Computed values

Ag (#225), shear plane (110), shear direction [001], remaining stresses zero by r2SCAN (remark: past the first instability in r2SCAN) -> shortest interatomic distance d(Ag–Ag) at the highest stress for pairs that were neighbours before straining 2.76 Å, d_max(Ag–Ag) at peak stress over the neighbour pairs of the undeformed lattice 3.25 Å